a-SiO$_{2}$ in the dried state (surface concentration of free OH: 1.4/nm²) with Si sites that are strained and exposed, reaction HfCp(NMe2)3 → Hf(C5H5)(NMe2)2* + NMe2* (opening one of the surface's Si-O bonds; HfCp(NMe2)3 = (cyclopentadienyl)tris(dimethylamido)hafnium), 1.45 nm² cell, gas at 10 Pa by transition-state theory on ωB97M-V//r2SCAN+rVV10 (remark: r2SCAN+rVV10 missed its lab check on sticking probabilities; a lower path may exist; an unconfirmed saddle; one patch of a glass that a learned potential made; the adsorbed molecule has a nearly broken bond; the slab has a lower form; with estimated vibrations) => Arrhenius activation energy referenced to the adsorbed state at 250 °C 1.29 eV, log k (base 10, k in s⁻¹) for the surface reaction from the adsorbed state at 250 °C 4.3